Within HISS, a near-interface V_O–F defect in the m-HfO2(001)/a-SiO2 stack (5.9 Å from interface 1 in m-HfO2) (remark: one site in one model; the same calculation in HSE06 missed its lab check) is found to have a +1/0 transition energy with respect to the valence-band top of monoclinic HfO2 of 6.20 eV and a 0/-1 transition energy with respect to the valence-band top of monoclinic HfO2 of 6.36 eV.